Computed values

PBEsol on r²SCAN+rVV10 geometries gives a Wulff-shaped particle of rock salt (Fm-3m) GaN (Δμ_H2O = -1.5 eV relative to a free H2O molecule at 0 K, bulk and surface energies only) (remark: the same calculation in r2SCAN+rVV10 missed its lab check; rough under about 2 nm) an equivalent sphere diameter below which it is more stable than the wurtzite (P63mc) phase (at that phase's density) of 1.1 nm.